Calculated properties

* amorphous SiO2 with 2.1 OSiMe3 and 2.1 OH per nm², recoil ejection of CH3 from the surface, kick along the outward normal to the group CH3 as a whole, which has 1 C-Si bond to the surface and whose C lies 0.92 Å below the highest atom, 1.45 nm² cell at 0 K, one trajectory after a recoil of 4.962 eV: r²SCAN molecular dynamics (remark: a learned potential made the glass) maximum retarding force on the recoiling CH3 fragment 3.06 eV/Å, CH3 height relative to its initial position at maximum force 0.670 Å, θ of ejected CH3 (from the normal, on clearing the surface) 51 deg, tangential translational energy of the CH3 fragment as it breaks free of the surface 0.28 eV, kinetic energy of the CH3 group about its centre of mass as it comes free 0.01 eV, instantaneous kinetic energy of the substrate atoms as the CH3 breaks clear 0.46 eV